Simulation summary

| Compound | Symmetry | System | Theory | Remark | Result |
|---|---|---|---|---|---|
| CsBiSSe | R3m | -0.8% biaxial strain in the (0001) plane | LDA | - | energy relative to the unstrained cell 0.870 meV/atom; mean in-plane stress, positive in tension -0.544 GPa |
| rhombohedral Zn₄Hg₃Se₃Te₄ | No. 160 | -2% biaxial strain in the (0001) plane | SG4 | - | energy relative to the unstrained cell 6.000 meV/atom; mean in-plane stress, positive in tension -1.672 GPa |
| SrCaAg2AsP | P-3m1 | +3% biaxial strain in the (0001) plane, other dimensions held | GGA-PBEsol | - | energy relative to the unstrained cell 23.22 meV/atom; mean in-plane stress, positive in tension 5.249 GPa |
| cubic Cs₂InBiI₆ (cesium indium bismuth iodide) | No. 225 | -3% biaxial strain in the (111) plane | GGA-PBEsol | - | energy relative to the unstrained cell 2.167 meV/atom; mean in-plane stress, positive in tension -0.324 GPa |
| FeCoPd4Ni5 | Cm | -3% biaxial strain in the (001) plane | SevenNet-0 (machine-learned potential) | - | energy relative to the unstrained cell 13.77 meV/atom; mean in-plane stress, positive in tension -6.000 GPa |
| orthorhombic ordered Hg₀.₂Zn₀.₈S₀.₆Se₀.₄ | No. 44 | +2.4% biaxial strain in the (100) plane | r²SCAN | - | energy relative to the unstrained cell 9.522 meV/atom; mean in-plane stress, positive in tension 2.920 GPa |
| Ti3Si5Ge | C2 | -0.75% uniaxial strain along [100] | CHGNet 0.3.0 (machine-learned potential) | - | energy relative to the unstrained cell 0.198 meV/atom; uniaxial stress, positive in tension -0.535 GPa |
| blue gold (AuIn₂) | - | -1.5% uniaxial strain along [111] | PET-MAD-S 1.6 (machine-learned potential) | - | energy relative to the unstrained cell 0.905 meV/atom; uniaxial stress, positive in tension -0.786 GPa |
| monoclinic TaAsP | No. 13 | +0.8% uniaxial strain along [010] | r²SCAN | - | energy relative to the unstrained cell 0.754 meV/atom; uniaxial stress, positive in tension 1.864 GPa |
| LaMnSiN | P4/nmm | -3.6% uniaxial strain along [001], other dimensions held | PET-OMat-S (machine-learned potential) | - | energy relative to the unstrained cell 16.64 meV/atom; uniaxial stress, positive in tension -9.665 GPa |
| trigonal ordered GaP₀.₅As₀.₂₅Sb₀.₂₅ | No. 156 | +3% biaxial strain in the (0001) plane | SevenNet-l3i5 (machine-learned potential) | - | energy relative to the unstrained cell 14.92 meV/atom; mean in-plane stress, positive in tension 3.208 GPa |
| tetragonal Ca₂Ti₂As₂OCl₂ | No. 139 | +1.5% biaxial strain in the (001) plane, other dimensions held | PET-OMat-S (machine-learned potential) | - | energy relative to the unstrained cell 5.502 meV/atom; mean in-plane stress, positive in tension 2.893 GPa |
| monoclinic Sn₃Ge₂Si₇ | No. 8 | +2.4% uniaxial strain along [001], other dimensions held | GFN1-xTB (tight binding) | - | energy relative to the unstrained cell 4.551 meV/atom; uniaxial stress, positive in tension 2.396 GPa |
| HP-clinoenstatite MgSiO₃ | - | +3.6% shear strain between [001] and [010] | CHGNet 0.3.0 (machine-learned potential) | - | energy relative to the unstrained cell 3.095 meV/atom; shear stress 2.640 GPa |
| Mn3Si | Fm-3m | +1% uniaxial strain along [111] | MACE-MPA-0 (machine-learned potential) | - | energy relative to the unstrained cell 0.973 meV/atom; uniaxial stress, positive in tension 2.846 GPa |
| monoclinic Ca₂Ti₂SnO₈ (calcium titanium tin oxide) | No. 12 | -3% uniaxial strain along [001] | GGA-PBEsol | - | energy relative to the unstrained cell 6.657 meV/atom; uniaxial stress, positive in tension -5.420 GPa |
| cubic Ir-Ni compound Ir₇Ni | No. 225 | +3% uniaxial strain along [110] | PET-OMat-S (machine-learned potential) | - | energy relative to the unstrained cell 16.34 meV/atom; uniaxial stress, positive in tension 11.83 GPa |
| Mo4Au3O12 | Im-3 | +2% biaxial strain in the (001) plane | PET-OMat-S (machine-learned potential) | - | energy relative to the unstrained cell 8.311 meV/atom; mean in-plane stress, positive in tension 5.291 GPa |
| rhombohedral ordered In₀.₇₅Ga₀.₂₅Te₀.₂₅Se₀.₇₅ | No. 160 | -2.4% uniaxial strain along [11-20] | PET-OMat-S+D3(BJ) (machine-learned potential) | - | energy relative to the unstrained cell 2.921 meV/atom; uniaxial stress, positive in tension -1.314 GPa |
| orthorhombic ordered Hg₀.₈Zn₀.₂Se₀.₈Te₀.₂ | No. 44 | -1% biaxial strain in the (001) plane | Stillinger-Weber (force field) | - | energy relative to the unstrained cell 1.094 meV/atom; mean in-plane stress, positive in tension -0.625 GPa |
| InGa3N3Sb | Cm | -1.2% biaxial strain in the (001) plane | SevenNet-l3i5 (machine-learned potential) | - | energy relative to the unstrained cell 0.829 meV/atom; mean in-plane stress, positive in tension -0.581 GPa |
| tetragonal Sn₂Si₅C | No. 82 | +1.2% biaxial strain in the (001) plane | vdW-DF-cx | - | energy relative to the unstrained cell 2.431 meV/atom; mean in-plane stress, positive in tension 1.556 GPa |
| Fe2Co3Cu3 | P-4m2 | +1% uniaxial strain along [110] | PET-OMat-S (machine-learned potential) | - | energy relative to the unstrained cell 0.601 meV/atom; uniaxial stress, positive in tension 1.677 GPa |
| tetragonal SnHg₃Se₄ (tin mercury selenide) | No. 121 | -1% uniaxial strain along [100] | r²SCAN | - | energy relative to the unstrained cell 0.095 meV/atom; uniaxial stress, positive in tension -0.097 GPa |
| cinnabar CdTe | No. 152 | +1.5% shear strain between [11-20] and [1-100] | LDA | - | energy relative to the unstrained cell -5.703 meV/atom; shear stress 0.270 GPa |
| monoclinic CuGaTeS | No. 9 | +1% biaxial strain in the (001) plane | PET-MAD-S 1.6 (machine-learned potential) | - | energy relative to the unstrained cell 1.055 meV/atom; mean in-plane stress, positive in tension 0.729 GPa |
| rhombohedral ordered Hg₀.₈Zn₀.₂Se₀.₄Te₀.₆ | No. 160 | +1.5% shear strain between [0001] and [1-100] | SevenNet-0 (machine-learned potential) | - | energy relative to the unstrained cell 0.194 meV/atom; shear stress 0.126 GPa |
| Ti4RuAu | P4/mmm | +1.2% uniaxial strain along [001] | GGA-PBEsol | doubtful | energy relative to the unstrained cell 0.540 meV/atom |
| hexagonal ordered Si₀.₅Sn₀.₅ | No. 186 | +1% biaxial strain in the (0001) plane | PET-OMAD-S (machine-learned potential) | - | energy relative to the unstrained cell 1.962 meV/atom; mean in-plane stress, positive in tension 1.170 GPa |
| tetragonal Sb₂InSn | No. 123 | -2% biaxial strain in the (001) plane | PET-OMAD-S (machine-learned potential) | - | energy relative to the unstrained cell 10.31 meV/atom; mean in-plane stress, positive in tension -3.118 GPa |
| trigonal Cs₂LiRhF₆ (cesium lithium rhodium fluoride) | No. 164 | +1% uniaxial strain along [11-20] | PET-MAD-S 1.6 (machine-learned potential) | - | energy relative to the unstrained cell 0.203 meV/atom; uniaxial stress, positive in tension 0.374 GPa |
| Pd4AuCuSn4 | Pm | +3.6% uniaxial strain along [010] | HSE | doubtful | energy relative to the unstrained cell 7.747 meV/atom |